First-principles data

Al₆Fe₅ (Immm)
functional: r2SCAN, from the Fermi surface
mean free-carrier plasma frequency ωpl: 2.20 eV

Cu₂Sr₈Li₂NaSi₄Cl₅ (P2/m)
functional: r2SCAN+rVV10
ρ_calc: 3.40 g/cm^3
ΔE vs. competing phases: 13 meV atom⁻¹
E_coh: 3.72 eV per atom

ZnCs₂Te₂ (P4₂/mcm)
functional: r2SCAN+rVV10, Reuss's bound at 300 K
BR (300 K, r2SCAN): 14.0 GPa

Cr₂CuNa₂O₈ (P1̄)
functional: r2SCAN+U+rVV10
ΔEf: -1.68 eV per atom

SnIn₃Mn₃SbO₁₂ (R3)
functional: r2SCAN+U
modulus of rigidity (G): 58 GPa
E: 155 GPa

Pd₆Ra₉O₂ (R3̄)
functional: r2SCAN
volume: 33.4 Å³ per atom

Ba13Au14Bi14 (P-3m1)
functional: r2SCAN
ρ_calc: 9.19 g/cm^3
ΔE vs. competing phases: 19 meV atom⁻¹
E_coh: 3.46 eV per atom
electronic density of states at the Fermi level N(EF): 0.13 per eV per atom

Ag2O (Fd-3m), (210) surface
functional: r2SCAN
surface energy per unit area: 0.18 J/m²

In3SeS2 (Cmcm)
functional: r2SCAN+rVV10
ΔEf: -0.68 eV per atom

Ba2Cu2ZnO2Te2 (Cmce)
functional: HSEsol
magnetic moment per atom: 0.00 μB/atom

Sn₃Ti₄CaO₁₂ (R3̄)
functional: HSE06
calculated band gap: 2.78 eV

MnAs2 (Pa-3), (302) surface
functional: r2SCAN
remark: perhaps lowered by a distortion
surface energy per unit area: 0.90 J/m²

W₄Na₁₅O₂₀ (P1̄)
functional: r2SCAN+U
remark: the magnetic order is undecided
largest atom-resolved magnetic moment: 0.61 μ_B
magnetisation μ0M: 0.02 T
energy gain of the FM state over the most stable alternative spin configuration: 0.0 meV per magnetic atom

Ru₇Ba₈O₂₄ (P3m1)
functional: r2SCAN
volume: 13.7 Å³ per atom

TcCd₈Hg₂MgS₁₂ (P1)
functional: HSEsol
largest atom-resolved magnetic moment: 3.27 μ_B
magnetisation μ0M: 0.00 T

CdSb2O4 (P42/mbc)
functional: r2SCAN
calculated minimum direct band gap: 3.04 eV